Within DFT (r2SCAN), a Ga atom (neighbours O at 1.89, 1.94, 1.97 and 2.00 Å; H at 1.59 Å; nearest metal Ga at 2.79 Å; 1.59 Å from the defect) at interstitial H (charge -1; as H on metal; nearest metals Ga at 1.6 Å, Zn at 1.8 Å, Ga at 2.9 Å, In at 3.0 Å and Ga at 3.2 Å) in amorphous InGaZnO₄ (remark: such values missed their lab check; a learned potential made the glass; usually not the lowest form at this charge) is found to have a quadrupole interaction constant C_Q of the ⁷¹Ga nucleus of 24.0 MHz and an asymmetry parameter of the nuclear quadrupole interaction of 0.66.

Within DFT (r2SCAN), a Ga atom (bonded to 4 O at 1.82 to 1.87 Å) (the higher in coupling of 2 such) in a-InGaO (In:Ga = 1:5) (quenched, defect-free, sample ID 1) (remark: such values missed their lab check; a learned potential made the glass) is found to have a quadrupole interaction constant C_Q of the ⁷¹Ga nucleus of 7.2 MHz and an asymmetry parameter of the nuclear quadrupole interaction of 0.76.

A Ga atom (with a share of the trapped electrons; neighbours O at 1.86, 1.88 and 1.92 Å; nearest metal Ga at 2.41 Å; 4.73 Å from the defect) at interstitial H (charge -1; as a hydroxyl; nearest metals Ga at 2.4 Å, Ga at 2.5 Å, Ga at 2.5 Å, Ga at 2.6 Å and Ga at 2.9 Å) in amorphous Ga₂O₃ was studied in HSE06 on r2SCAN geometries (remark: such values missed their lab check; a learned potential made the glass; metals trap two of the electrons, and in HSE06 such forms are almost never as stable as charge +1), where its quadrupole interaction constant C_Q of the ⁷¹Ga nucleus equals 19.6 MHz and its asymmetry parameter of the nuclear quadrupole interaction equals 0.36.

A Ga atom (bonded to 4 O; 2.67 Å from the defect) at interstitial H (charge -1; as H on metal; nearest metals Zn at 1.6 Å, In at 2.1 Å, Ga at 2.7 Å, In at 2.8 Å and In at 3.3 Å) in amorphous In-Ga-Zn-O (In:Ga:Zn = 2:2:1) was studied in LAK on r2SCAN geometries (remark: such values missed their lab check; a learned potential made the glass; usually not the lowest form at this charge; includes a lasting rearrangement of the glass; the sign means little, as η is near 1), where its quadrupole interaction constant C_Q of the ⁷¹Ga nucleus equals -28.9 MHz.

Within LAK on r2SCAN geometries, a Ga atom (bonded to 5 O at 1.84 to 2.24 Å) in amorphous In-Ga-Zn-O (In:Ga:Zn = 3:1:2) (quenched, defect-free, sample ID 4) (remark: such values missed their lab check; a learned potential made the glass) is found to have a quadrupole interaction constant C_Q of the ⁷¹Ga nucleus of 23.6 MHz.

Within LAK on r2SCAN geometries, a Ga atom (bonded to 5 O; 3.58 Å from the defect) at an O vacancy holding two H (charge +2; as one H on metal and a hydroxyl; the missing O was bonded to 1 Ga and 3 Zn; nearest metals Zn at 1.8 Å, Zn at 1.9 Å, Zn at 2.1 Å, Ga at 2.4 Å and In at 3.4 Å) in amorphous In-Ga-Zn-O (In:Ga:Zn = 1:2:1) (remark: such values missed their lab check; a learned potential made the glass) is found to have a quadrupole interaction constant C_Q of the ⁷¹Ga nucleus of 11.5 MHz.

A Ga atom (bonded to 4 O; 3.09 Å from the defect) at an O vacancy (charge +2; the missing O was bonded to 2 In and 2 Zn; nearest metals Zn at 2.2 Å, Zn at 2.7 Å, In at 2.9 Å, Ga at 3.1 Å and Ga at 3.1 Å) in amorphous In-Ga-Zn-O (In:Ga:Zn = 3:1:1) was studied in HSE06 on r2SCAN geometries (remark: such values missed their lab check; a learned potential made the glass), where its quadrupole interaction constant C_Q of the ⁷¹Ga nucleus equals 7.9 MHz.

A Ga atom (bonded to 5 O; 3.63 Å from the defect) at interstitial H (charge -1; as a hydroxyl; nearest metals Zn at 2.5 Å, In at 2.6 Å, Zn at 2.6 Å, Zn at 2.9 Å and Zn at 3.0 Å) in amorphous In-Ga-Zn-O (In:Ga:Zn = 1:1:2) was studied in LAK on r2SCAN geometries (remark: such values missed their lab check; a learned potential made the glass; it may ionize in a larger cell; metals trap two of the electrons, and in HSE06 such forms are almost never as stable as charge +1; includes a lasting rearrangement of the glass), where its quadrupole interaction constant C_Q of the ⁷¹Ga nucleus equals 17.2 MHz.